Calculated properties

r2SCAN+rVV10 gives the band of the S-H stretch of SH bonded to Hf (one mode per cell) at the reacting site after the step O-HfI3* + H2S → O-HfI2(SH)* + HI (earlier: HfI4 binds at O-H and loses I as HI) on hydroxylated α-cristobalite SiO2(101) (single silanols, 4.9 OH/nm²) (simulation cell of 1.6 nm²) (remark: not checked against measurements; the product may have lower forms) an infrared intensity (per cell, field normal to the surface) of 0.1 km/mol.